r2SCAN on r2SCAN+rVV10 geometries gives a polar o-phase (Pca21) Hf0.5Zr0.5O2 (010) film with 6 layers of metal ions and vacuum on both sides (polar axis c, Hf and Zr in alternate planes, 2×1 cell, bare, doped with 2 La for Hf and 1 O vacancy per 53 Å² cell, dopants in the second cation layer) (remark: the same calculation in r2SCAN+rVV10 missed its lab check; includes a move of the O vacancy to the surface; the doped film is only metastable with the dopants in the middle) a segregation energy from the film's middle (negative if favorable) of -0.049 eV per La.